DFT results

| compound | symmetry | case | method | remark | result | expt. |
|---|---|---|---|---|---|---|
| Al2RhRu | P4/mmm, tetragonal | - | GGA-PBE | doubtful | electronic DOS in a window of about ±0.4 eV centered on the Fermi energy 0.393 states/eV per atom | - |
| Al2AsP | P-4m2, tetragonal | neutral P-site vacancy, cell size N_atoms = 32 | GGA-PBEsol | - | avg. 1NN radial relaxation around the defect (+ outward, − inward) -0.208 Å; largest host-atom relaxation distance 0.239 Å | - |
| HgP4 | P21/c | (010) surface, 10.4 Å film | GGA-PBEsol | - | CBM depth below vacuum 4.5 eV | - |
| Zn2TiO4 | P4122 | Al substituting for Zn (4-fold site), 1 in 8 | HSE | doubtful | net spin magnetisation per cell 0.998 Bohr magnetons; maximum local spin moment 0.439 Bohr magnetons | - |
| PtAu | P-6m2 | - | LDA | - | heat of formation 0.1 eV per atom | - |
| BaGa2 | P4/nmm, tetragonal | Zn-on-Ga substitution (site 2 of 2), 1 in every 16 substituted | GGA-PBEsol | - | ΔE_sub 0.6 eV | - |
| MgO10SnZn8 | P-4, tetragonal | - | SevenNet-l3i5 (machine-learned potential) | - | heat of formation -1.5 eV per atom | - |
| MnP | - | (100) film, about 8 Å thick, with As for the outermost P | LDA | - | net magnetic moment μ 1.1 μ_B/atom | - |
| Si2Ta | P3_212, trigonal | Al-on-Si substitution, 1 in every 18 substituted | r²SCAN | - | ΔE_sub 0.0 eV | - |
| CoFeNi | C2/m, monoclinic | - | MEAM (force field) | without LO-TO splitting | highest optical phonon frequency at Γ 290 cm^-1 | - |
| AlGaGe2Sr2 | Pmm2, orthorhombic | - | r²SCAN | - | volume per atom 25 Å^3/atom | - |
| InMg | R-3m, rhombohedral | - | PET-MAD-S 1.6 (machine-learned potential) | - | C44 21.32 GPa; Hill-averaged Poisson ratio 0.326; polycrystalline longitudinal elastic wave velocity v_l 3.629 km/s; transverse wave speed c_T in a polycrystalline solid 1.844 km/s; Debye characteristic temperature from elastic data 217.2 K | - |
| MgO | Fm-3m | - | GW (G₀W₀@PBE) | - | computed band gap 7.3 eV | band gap 7.5 eV (rocksalt, direct) |
| Co2FeAl | Fm-3m | - | GGA-PBEsol | doubtful: the average over energy may be far from the value at the Fermi level itself, and can even change the other way | electronic DOS in a window of about ±0.4 eV centered on the Fermi energy 0.426 states/eV per atom; degree of spin polarisation around E_F -1.73 % | - |
| Ga2SeTe | - | 2D form | PBE+D3 | doubtful | CBM depth below vacuum 3.9 eV | - |
| HfS2Te | P2_1/m, monoclinic | 2D form, thickness 1 layer | LDA | doubtful | electronic DOS in a window of about ±0.2 eV centered on the Fermi energy 0.139 states/eV per atom | - |